Calculated properties

According to PBEsol, a thin (110)-oriented layer of Ti₂FeIn (film thickness ~8 Å, plane indexed on the ordered lattice, Al replacing the outermost In atoms) has a N(E) within ~0.2 eV of EF of 0.975 states/eV per atom. According to BEEF-vdW, a substitutional Ge impurity at the Ga site in FeCo₂Ga [No. 225] (site fraction 1/8) (remark: doubtful: it includes the strain energy of another functional's geometry) has an energy of substitution of 0.07 eV. At the GW (G₀W₀@r2SCAN) level, a (001)-oriented LaBrI₂ surface [No. 11] (15.0 Å slab) shows a calculated band gap of 5.46 eV. At the PBEsol level, a thin (001)-oriented layer of Au₅Cu₄ (thickness ≈ 7 Å, Ag substituted for the outermost Au) shows a work function φ of 4.35 eV. According to PET-OMat-S (machine-learned potential), MgPtAs [No. 216] has a formation enthalpy of -0.60 eV atom⁻¹. According to SOGGA, TiSiSb [No. 129] has a calculated band gap of 0.00 eV. According to N12, a substitutional Al impurity at the Zn site (site 2 of 3) in Ca₂Pt₃PdZn₄ [No. 21] (site fraction 1/12) (remark: doubtful: it includes the strain energy of another functional's geometry) has an energy of substitution of -0.84 eV. At the r²SCAN level, a (001)-oriented Ta₂Mn surface [No. 139] (4.8 Å slab) shows a γ_surf of 3.28 J m⁻². According to rVV10, palladium tetrafluoride (PdF₄) [No. 64] has a calculated band gap of 0.00 eV. At the HSE06 level, the (110) surface of Mg3HfNi4 [P4/mmm] (8.7 Å film) shows a work function φ of 3.90 eV. According to WC, a thin (100)-oriented layer of Au₈Ag₃ (~13 Å thick ({510} of the parent cubic lattice)) has a calculated band gap of 0.00 eV. At the optB88-vdW level, a substitutional Ca impurity at the Ba site in Ruddlesden-Popper Ba₂ZrO₄ [No. 139] (site fraction 1/10) shows a calculated maximum gap around the Fermi energy of 3.140 eV and a calculated HOMO-LUMO energy gap ΔEHL of 3.140 eV. At the PBEsol level, a substitutional Ru impurity at the Co site in Fe₆CoPt [No. 47] (site fraction 1/4) shows an energy of substitution of 0.67 eV. At the r²SCAN level, Ag₂GaSnSe₄ [No. 82] shows a N(E) within ~0.4 eV of EF of 0.310 states/eV per atom. According to PBEsol, AuAg [No. 51] has a N(E) within ~0.2 eV of EF of 0.275 states/eV per atom and an avg. Fermi velocity vF of 11.76 10⁵ m/s. At the LDA level, an ultrathin sheet of Pt₂PdSe₆ [No. 162] (1 monolayer) shows an ionisation energy of 5.67 eV. According to r²SCAN, neutral Pt on the Co site (next to 2 Co, 8 Cu and 2 Pt) in Co₂PtCu₅ [No. 65] (32-atom supercell, referenced to the pure elements) has a formation energy of -0.70 eV. According to GW (G₀W₀@PBE), the (001) surface of Gd2S3-type Y2O3 [Pnma] (12.8 Å film) has a calculated band gap of 3.96 eV. When bulk Y2O3 (Ia-3) is measured, the band gap is 5.6 eV (approximate value). At the HISS level, an ultrathin sheet of Cu₂ZrS₃ shows an EA of 4.39 eV. According to r2SCAN+rVV10, a substitutional Ag impurity at the Na site (site 1 of 2) in Na₂TlSbI₆ [No. 146] (site fraction 1/8) (remark: doubtful: it includes the strain energy of another functional's geometry) has an energy of substitution of 2.47 eV. According to r²SCAN, a (101̄0)-oriented Sc₂Ni₃Zn surface [No. 194] (4.3 Å slab) has a work function φ of 3.50 eV. At the PBEsol level, WMoGe₂ [No. 187] shows a calculated band gap of 0.00 eV. At the r²SCAN level, Cd₂Zn₃Hg₃S₂Te₆ [No. 5] shows a direction-averaged hole mass mh (harmonic mean) of 0.152 m_e and an excess enthalpy over a mechanical mixture of Pmm2 CdHg₃STe₃ and Pmm2 CdZn₃STe₃ of 1.125 meV/atom. At the PBEsol level, a (100)-oriented CrB-type titanium monoboride surface (6.5 Å slab) shows a γ_surf of 3.51 J m⁻².